Calculated properties

With rev-vdW-DF2, we obtain for Hf single atom + V_S(top) + V_S(bottom), same column, in free-standing 1H-NbS2 monolayer (transition-state structure for through-plane migration across the sheet) a sheet deformation energy of 2.68 eV.